DFT results

According to PBEsol, a single Cu atom adsorbed on the Rh(111) surface at 1/4 ML S coverage (remark: the added element's arrangement is assumed) has a distance to the nearest Rh atom (at its lowest site) of 2.49 Å, a height above the clean surface's outermost atom (at its lowest site) of 0.31 Å, a Bader charge (at its lowest site) of 0.37 e and a magnitude of its Hirshfeld spin moment (at its lowest site) of 0.00 μB.